{"compound": "Ba2CuZn", "space_group": "R3m", "system": "3 GPa", "method": "SevenNet-l3i5 (machine-learned potential)", "cell volume per atom [Å^3/atom]": 31.2}
{"compound": "Al2BAs3", "space_group": "P3m1", "method": "r2SCAN meta-GGA", "unit-cell parameter a [Å]": 3.813, "c lattice constant [Å]": 9.480, "D_calc [g/cc]": 4.027, "mean nearest-neighbor separation [Å]": 2.270, "minimum distance from Al to its nearest neighbors [Å]": 2.388, "first-shell Al bond distance (max.) [Å]": 2.461}
{"compound": "BeGaAlSe4", "space_group": "I-4", "system": "+1.6% biaxial strain in the (001) plane", "method": "B3LYP+SOC", "calculated E_g^dir [eV]": 2.625, "E_strain [meV per atom]": 2.866, "mean biaxial stress (tension positive) [GPa]": 1.185}
{"compound": "Be2PN3", "space_group": "Cmc2_1", "system": "5 GPa", "method": "r2SCAN meta-GGA", "cell volume per atom [Å^3/atom]": 7.6}